DFT results

[MACE-MPA-0 (machine-learned potential)] BaAuGe3 (space group I4mm): incompressibility = 61 GPa
[r²SCAN] CaTiN2O8 (space group C2/m): enthalpy of formation = -1.3 eV atom⁻¹
[LDA] LuAlH6 (space group R-3m) (remark: doubtful): hole eff. mass (directional harmonic avg.) = 0.370 m₀
[r²SCAN] Hf3Zr3PtSb2 (space group P-62m), (11-20)-plane biaxial strain: +1%: V/N = 22 Å³ per atom
[N12-SX] Cu3AuS2 (space group R32), +4.5% uniaxial strain along [0001], other dimensions held: computed bandgap energy = 2.1 eV
[HSE06+D3] AsH4Br (space group P4/nmm), keeping the PH4Br lattice: electron effective mass = 0.50 m₀
[WC] MoIr3 (space group P63/mmc), under uniaxial strain of +1.5% in the [1-100] direction: average DOS within approximately ±0.2 eV of the Fermi level = 0.610 states/eV per atom
[GGA-PBEsol] Na3LiB4C4 (space group P-6m2): incompressibility = 143 GPa
[MS-PBEl] Na2LiFeH6 (space group P-3m1), moments aligned ↑↑↓: computed bandgap energy = 0.0 eV
[MACE-MPA-0 (machine-learned potential)] TaRuCoAl (space group Pmmm): polycrystalline shear modulus in the Voigt-Reuss-Hill approximation = 95.85 GPa, polycrystalline Young's modulus (Hill) = 254.3 GPa, Hill-averaged Poisson ratio = 0.327, v_L (polycrystal) = 5.818 km/s, polycrystalline transverse sound velocity = 2.951 km/s, θ_D from elastic constants = 409.8 K
[r²SCAN] BaAl2NbO6 (space group I-42m), external pressure of 2 GPa: average DOS within approximately ±0.2 eV of the Fermi level = 0.441 states/eV per atom
[PET-OMat-S (machine-learned potential)] Mg3CdSnO6 (space group R3m): lowest optical-branch frequency at the BZ center (negative for an imaginary mode) = 41.47 1/cm
[MACE-MPA-0 (machine-learned potential)] LiZrPdIn (space group P-43m): v_L (polycrystal) = 4.247 km/s, polycrystalline transverse sound velocity = 2.345 km/s, θ_D from elastic constants = 297.8 K
[SevenNet-l3i5 (machine-learned potential)] CrPt2Cu (space group P4/mmm): polycrystalline shear modulus in the Voigt-Reuss-Hill approximation = 69.64 GPa, polycrystalline Young's modulus (Hill) = 185.0 GPa, maximum zone-centre vibrational frequency of the computational cell = 283.5 1/cm, Hill-averaged Poisson ratio = 0.329, v_L (polycrystal) = 4.210 km/s, polycrystalline transverse sound velocity = 2.127 km/s
[AM05] Mg2CdPbSeTe3 (space group Pm): electron effective mass = 0.25 m₀
[TASK] C4H12Br6O4Ta2 (space group P-1), at 0.5 GPa (remark: doubtful): hole eff. mass (directional harmonic avg.) = 5.014 m₀